DFT results

Task: estimate the GGA-PBEsol result for the rhombohedral MgZnSSe(112̄0) surface (R3m, rhombohedral) (thickness t = 10.0 Å).
Answer: mean NN distance 2.370 Å, z_max − z_min of the slab's atomic positions 8.745 Å and shortest interatomic distance 2.239 Å

Q: What does r²SCAN give for neutral Va_Mo in tetragonal Mo-Cr-Al compound MoCrAl (I4mm, tetragonal) (27 atoms per supercell, pure elements as reference) (remark: doubtful: it includes the strain energy of another functional's geometry)?
A: The formation energy is 1.88 eV.

Task: estimate the rev-vdW-DF2 result for the beta-gallium(III) oxide(001) surface (thickness t = 5.6 Å) (remark: doubtful: it includes the strain energy of another functional's geometry).
Answer: specific surface energy 0.96 J/m2

Task: estimate the GGA-PBE result for the rhombohedral rubidium lutetium selenide RbLuSe₂(112̄0) surface (R3̄m, rhombohedral) (thickness t = 8.3 Å).
Answer: ionization potential (IP) 4.44 eV

Task: estimate the PBE+U result for a (100)-oriented film of palladium platinum cobalt oxide Pd₂PtCo₃O₆ (thickness t ≈ 13 Å (ordered-cell indices)).
Answer: electronic DOS in a window of about ±0.2 eV centered on the Fermi energy 0.349 states/eV per atom

Task: estimate the r²SCAN result for Al6P5N (P31m).
Answer: lattice parameter a 6.453 Å and lattice parameter c 6.099 Å

Q: What does GGA-PBEsol give for the hexagonal close-packed rhodium metal(0001) surface (thickness t = 19.5 Å)?
A: The mean NN distance is 2.659 Å, the z_max − z_min of the slab's atomic positions is 17.31 Å and the shortest interatomic distance is 2.646 Å.

Task: estimate the GGA-PBE result for the tetragonal CuBS₂(110) surface (I4̄2d, tetragonal) (thickness t = 7.1 Å).
Answer: conduction band minimum below the vacuum level 3.89 eV